B₄P₂AsSb (space group Pmm2)
functional: PBEsol
lowest ω_opt(Γ) (< 0 if imaginary): 133.6 cm-1

Nb₂Mo₃ (space group R3̄m)
functional: HSEsol
lowest ω_opt(Γ) (< 0 if imaginary): 210.5 cm-1

KAuC₂ (space group P4₂/mmc), (001) in-plane biaxial strain of +2.4%
functional: r²SCAN
lowest ω_opt(Γ) (< 0 if imaginary): 24.89 cm-1
mean electronic dielectric constant ε∞: 3.761
directionally averaged long-wavelength refractive index: 1.939
optical anisotropy Δn (ne − no): -0.285

Ag₄Hg (space group Immm)
functional: LDA
lowest ω_opt(Γ) (< 0 if imaginary): 56.87 cm-1

SiP (space group R-3m), at 3 GPa
functional: LDA
lowest ω_opt(Γ) (< 0 if imaginary): 99.64 cm-1

L10 NiFe (space group P4/mmm), -1.5% uniaxial strain along [100]
functional: HSE06
lowest ω_opt(Γ) (< 0 if imaginary): 218.2 cm-1

V₂Os (space group P3̄m1), at the lattice parameters of Nb₂Os
functional: SevenNet-l3i5 (machine-learned potential)
lowest ω_opt(Γ) (< 0 if imaginary): -131.1 cm-1

ScPd₅P (space group P4/mmm)
functional: HSE06
lowest ω_opt(Γ) (< 0 if imaginary): 89.52 cm-1

BaScSe₂ (space group R3̄m)
functional: HISS
lowest ω_opt(Γ) (< 0 if imaginary): 106.9 cm-1

ZrCoNiZn (space group F4̄3m), uniaxial [111] strain of -0.5%
functional: HSE06
lowest ω_opt(Γ) (< 0 if imaginary): 166.3 cm-1

RbF₂ (space group I4/mmm)
functional: PBEsol
lowest ω_opt(Γ) (< 0 if imaginary): 90.23 cm-1

Mg₆NPAs₂ (space group Fm3̄m)
functional: SevenNet-l3i5 (machine-learned potential)
lowest ω_opt(Γ) (< 0 if imaginary): -118.3 cm-1

NiGe₂ (space group Fm3̄m)
functional: PBEsol
lowest ω_opt(Γ) (< 0 if imaginary): 182.7 cm-1
electron-phonon coupling parameter: 0.388
electron mean free path (EMFP) at 300 K: 9.530 nm

LaSCl (space group Pnma)
functional: r²SCAN
lowest ω_opt(Γ) (< 0 if imaginary): 44.63 cm-1
average κL at 300 K: 1.633 W m⁻¹ K⁻¹
directionally averaged lattice thermal conductivity at 300 K without isotope scattering: 1.638 W m⁻¹ K⁻¹

In₂Al₃P₅ (space group I4̄m2), under an applied pressure of 1 GPa
functional: r²SCAN
lowest ω_opt(Γ) (< 0 if imaginary): 60.13 cm-1

ilmenite-type NaNbO3 (space group R-3)
functional: r²SCAN
lowest ω_opt(Γ) (< 0 if imaginary): 165.4 cm-1
mean electronic dielectric constant ε∞: 3.747
directionally averaged long-wavelength refractive index: 1.936
optical anisotropy Δn (ne − no): -0.385

InPO₄ (space group I4̄)
functional: r²SCAN
lowest ω_opt(Γ) (< 0 if imaginary): 100.6 cm-1

SiC (space group Cmmm), (001) in-plane biaxial strain of -0.8%
functional: r2SCAN+D3(BJ)
lowest ω_opt(Γ) (< 0 if imaginary): 249.6 cm-1

ZrNi₂As₂ (space group I4/mmm)
functional: HSE06
lowest ω_opt(Γ) (< 0 if imaginary): 94.06 cm-1

Sr2ScAgF8 (space group I4/mmm)
functional: r²SCAN
lowest ω_opt(Γ) (< 0 if imaginary): -61.44 cm-1
mean electronic dielectric constant ε∞: 2.463
directionally averaged long-wavelength refractive index: 1.569
optical anisotropy Δn (ne − no): -0.018

LiSbTe₂ (space group P4mm)
functional: PET-OMat-S (machine-learned potential)
lowest ω_opt(Γ) (< 0 if imaginary): 19.82 cm-1

VRh₃Ga₂ (space group P4/mmm)
functional: HSEsol
lowest ω_opt(Γ) (< 0 if imaginary): 90.73 cm-1

In₂LuAlS₆ (space group R3)
functional: PBEsol
lowest ω_opt(Γ) (< 0 if imaginary): 70.29 cm-1
mean electronic dielectric constant ε∞: 8.235
directionally averaged long-wavelength refractive index: 2.870
optical anisotropy Δn (ne − no): -0.044

AlB₃As₄ (space group R3m), under an applied pressure of 20 GPa
functional: PET-MAD-S 1.6 (machine-learned potential)
lowest ω_opt(Γ) (< 0 if imaginary): 55.54 cm-1

Rb₂CaMgBi₂ (space group P4̄m2)
functional: PET-OMat-S (machine-learned potential)
lowest ω_opt(Γ) (< 0 if imaginary): 50.58 cm-1

NaF₃ (space group R3̄m)
functional: PET-MAD-S 1.6 (machine-learned potential)
lowest ω_opt(Γ) (< 0 if imaginary): 54.66 cm-1

Sc₂SnP (space group Cmcm)
functional: HSE06
lowest ω_opt(Γ) (< 0 if imaginary): 68.00 cm-1

TiAlO₃ (space group R3̄), (0001) in-plane biaxial strain of -0.5%
functional: r²SCAN
lowest ω_opt(Γ) (< 0 if imaginary): -559.0 cm-1

CrSi (space group P213)
functional: MACE-MPA-0 (machine-learned potential)
lowest ω_opt(Γ) (< 0 if imaginary): 155.2 cm-1

MgYAuGa (space group F-43m), +2% uniaxial strain along [110]
functional: HSE06
lowest ω_opt(Γ) (< 0 if imaginary): 78.27 cm-1

LaCuO (space group P4/nmm)
functional: PBEsol
lowest ω_opt(Γ) (< 0 if imaginary): -48.36 cm-1

RbScS2 (space group P63/mmc)
functional: r²SCAN
lowest ω_opt(Γ) (< 0 if imaginary): 60.36 cm-1
average κL at 300 K: 4.571 W m⁻¹ K⁻¹
κL perpendicular to c at 300 K: 5.218 W m⁻¹ K⁻¹
κL along the c axis at 300 K: 3.275 W m⁻¹ K⁻¹
directionally averaged lattice thermal conductivity at 300 K without isotope scattering: 4.601 W m⁻¹ K⁻¹